KCrW2O8 (P-3m1) by r2SCAN+U => minimum W–O interatomic distance 1.74 Å, minimum Cr–O interatomic distance 1.96 Å, minimum K–O interatomic distance 2.82 Å
LaGa₄Am₃O₁₂ (Pm, No. 6) by r²SCAN => minimum Ga–O interatomic distance 1.97 Å, minimum Am–O interatomic distance 2.36 Å, minimum La–O interatomic distance 2.40 Å
Nb5Ru6Al (Immm) by r²SCAN => minimum Nb–Ru interatomic distance 2.63 Å, minimum Ru–Al interatomic distance 2.63 Å
Mg₂Zn₂Ga (Immm, No. 71) by r²SCAN => minimum Zn–Zn interatomic distance 2.41 Å, minimum Zn–Ga interatomic distance 2.49 Å, minimum Mg–Zn interatomic distance 2.87 Å
HfTi3Fe2 (P4/mmm) by r²SCAN => minimum Ti–Fe interatomic distance 2.57 Å, minimum Hf–Ti interatomic distance 3.01 Å
Ir₂CuGe (Fm3̄m, No. 225) by r²SCAN => minimum Ir–Cu interatomic distance 2.59 Å, minimum Ir–Ge interatomic distance 2.59 Å
NiSnP (P21/c) by r²SCAN => minimum Ni–P interatomic distance 2.24 Å, minimum Sn–P interatomic distance 2.59 Å
Fe₅Pt₆Zn (C2/m, No. 12) by r²SCAN => minimum Fe–Fe interatomic distance 2.54 Å, minimum Fe–Pt interatomic distance 2.63 Å, minimum Pt–Zn interatomic distance 2.64 Å